Computed values

Cl interface diffusion at the Rh(111) ∥ α-quartz SiO2(0001) CSL interface (O-terminated) (13:4 supercell match, relative rotation 13.9°, with the strain (-1.5% and -1.5%) applied to SiO2) was studied in r2SCAN meta-GGA (remark: this method missed its lab check; an idealized interface; metastable, as the host can rebuild around the defect), where its energy of the Cl interstitial/interstitialcy relative to the lowest-energy Cl configuration there equals 0.89 eV.